Simulation summary

Task: estimate the r²SCAN+rVV10 result for a fcc Cu(110)/cubic CsAu(110) junction.
Answer: shortest distance across 2.59 Å and interface dipole 2.13 eV

Task: estimate the r²SCAN+rVV10 result for an α-W(100)/cubic Bi4Si3O12(100) junction.
Answer: shortest distance across 1.89 Å and interface dipole -0.490 eV

Task: estimate the r²SCAN+rVV10 result for P21/c Co2Al9(001) on Pn-3m Cu2O(110), fit 3.
Answer: shortest distance across 1.77 Å

Q: What does r²SCAN+rVV10 give for a cubic SrMg(110)/monoclinic AlWO4(20-1) junction?
A: The shortest distance across is 2.00 Å and the interface dipole is -2.68 eV.

Task: estimate the r²SCAN+rVV10 result for Fm-3m Au(110) on Ima2 Ba2In2O5(100).
Answer: shortest distance across 2.08 Å and interface dipole -0.0464 eV

Task: estimate the r²SCAN+rVV10 result for a FeB-type ZrGe(001)/hexagonal BeO(10-10) junction.
Answer: shortest distance across 2.47 Å and interface dipole 0.617 eV

Task: estimate the r²SCAN+rVV10 result for Pm-3m LuPd(100) on I-42d SiO2(100), fit 4.
Answer: shortest distance across 2.14 Å

Q: What does r²SCAN+rVV10 give for an orthorhombic Mo2C(010)/rhombohedral AlF3(01-12) junction?
A: The shortest distance across is 2.18 Å and the interface dipole is -1.79 eV.